Calculated properties

compound  symmetry  theory  remark  result
film of RbPrSe2(10-14) on InSb(110)  -  r2SCAN+rVV10  -  work per unit area to separate the interface into two free surfaces 0.384 J m-2; minimum interfacial distance 2.80 Å; interface dipole -0.893 eV
Ag2O3(010) covered by IrO2(100)  -  r2SCAN+rVV10 with HSE06 band edges  this method failed a lab check: a barrier's change between two metals on one substrate  n-type barrier height 0.219 eV; p-type barrier height 1.48 eV
Ia-3 AgSbF6(100) on Fm-3m NaF(100)  -  r2SCAN+rVV10 with HSE06 band edges  -  valence-band edge of the film above that of the substrate 0.380 eV; conduction-band edge of the film above that of the substrate -5.12 eV
Zr2Ge  I4/mcm  DFT-r2SCAN  -  V/N 20.0 Å³/atom